- Ni$_{7}$AlAs$_{2}$ (114) (I4/mmm), spin-unpolarized: DFT-r2SCAN WF 4.86 eV
- InGaS3 (Cmc21): HSE06+D3 magnetic moment per atom 0.00 μB/atom
- LiFeGeO$_{4}$ (Imma): r2SCAN+U largest site-resolved magnetic moment 4.00 Bohr magnetons, magnetisation μ$_{0M}$ 0.00 T, min(E$_{non}$-FM) − E$_{FM}$ -12 meV per magnetic atom
- CuAu-ordered Ga$_{2}$SbAs (P$\bar{4}$m2): DFT-r2SCAN theoretical density 5.42 g/cm³, formation energy with respect to competing phases 35 meV per atom, cohesion energy 3.08 eV atom⁻¹